{"compound": "C2/m β-Ga₂O₃ with 5.56% Se-for-O substitution (3.2×10²¹ dopants per cm³)", "system": "q = 0 dopants in a periodic supercell, 3 Ga first neighbours incl. 1 tetrahedral Ga, undoped-host r2SCAN lattice parameters, scalar-relativistic", "method": "HSE06 on r2SCAN geometries", "remark": "not checked against measurements; the valence band edge is ill-defined", "theoretical mean energy of the third-lowest impurity band in the gap (above the valence band edge) [eV]": 1.31, "theoretical bottom of the third-lowest impurity band in the gap (above the valence band edge) [eV]": 1.13, "theoretical top of the third-lowest impurity band in the gap (above the valence band edge) [eV]": 1.57, "filling of the third-lowest impurity band in the gap [%]": 100, "share on Se of the third-lowest impurity band in the gap [%]": 42, "share on Se's neighbors of the third-lowest impurity band in the gap [%]": 9}